DFT results

## Sr2CuO2Cl2 [I4/mmm]
r²SCAN+U results
magnetic moment per atom: 0.00 Bohr magnetons per atom